Calculated properties

r2SCAN predicts that Ba2SrWO6 (P21/c) has a heat of formation of -3.0 eV/atom.

r²SCAN+rVV10 predicts that chromium sulfur bromide (Pmmn, orthorhombic) has an electron density-of-states effective mass of 3.46 m_e, a smallest principal value of the conduction-band effective mass tensor of 0.23 m_e, a heaviest principal electron mass of 33.43 m_e, a splitting between the lowest and next conduction bands at the conduction band minimum of 0.00 eV, a hole DOS mass of 0.87 m_e and an effective hole mass mh* along the direction of smallest mass of 0.50 m_e.

an optimally tuned hybrid with spin-orbit coupling predicts that TlLaF4 (P4/mmm, tetragonal) has a theoretical bandgap energy of 6.8 eV.

r²SCAN+rVV10 predicts that CaMg2Br6 (P-31m, trigonal) has a theoretical bandgap energy of 5.0 eV.

r2SCAN gives TbNi2P2 (I4/mmm, tetragonal) (remark: 4f moments left out) a net magnetic moment μ of 0.0 Bohr magnetons per atom.

r2SCAN gives MoGeSi (P4/nmm, tetragonal) a ρ_calc of 7.26 g cm⁻³, a cohesive energy (E_coh) of 5.04 eV/atom and an electronic density of states at the Fermi level N(EF) of 0.117 per eV per atom.

r2SCAN predicts that niobium gallium carbide MAX phase has a plasma energy ħω_p (r2SCAN) of 4.58 eV, a line resistivity at 8 nm linewidth and 300 K (square cross-section, r2SCAN) of 29.1 μΩ-cm, a ρph(77 K) from Ziman's formula with r2SCAN of 2.94 μΩ-cm, a phonon-limited (1/ρ)(dρ/dT) at T = 300 K of 0.40 % per K, a τ_Drude (300 K, r2SCAN) of 9.8 fs and a r2SCAN electrical resistivity anisotropy ratio (max/min) of 2.75.

r2SCAN gives HoPd2Si2 (I4/mmm, tetragonal) (remark: 4f levels left out) a theoretical bandgap energy of 0.0 eV.

HSE06 gives BaSrZnN2 (P4/mmm, tetragonal) a theoretical bandgap energy of 1.3 eV.

phonons alone in r²SCAN, at 300 K predicts that ZrSiAs (P4/nmm) has an electron MFP at 300 K from r²SCAN of 8.7 nm.

DD-r²SCANH with spin-orbit coupling gives barium calcium fluoroborate (P-62m, hexagonal) a DD-r²SCANH Eg(min. direct) − Eg(fundamental) of 0.00 eV.

a learned potential, on a structure that the potential relaxed and DFT didn't predicts that NbSiS4 (P-3m1, trigonal) has a MLIP-relaxed volume (no DFT relaxation) of 18.32 Å^3/atom, a MLIP formation energy (MLIP-relaxed structure, no DFT relaxation) of -0.899 eV/atom and an energy relative to competing phases from a machine-learning potential, on a geometry optimized with the potential but not with DFT of 82 meV per atom.